[LDA] FeCoPtNi (space group Pmmm), +3% shear strain between [010] and [100]: electronic DOS in a window of about ±0.2 eV centered on the Fermi energy = 0.777 states/eV per atom, ⟨v_F⟩ = 3.436 10⁵ m/s, spin polarisation of the electronic states near the Fermi level = -29.29 %, maximum local spin moment = 2.703 μB, strain energy = 6.055 meV per atom, τ_shear = 5.398 GPa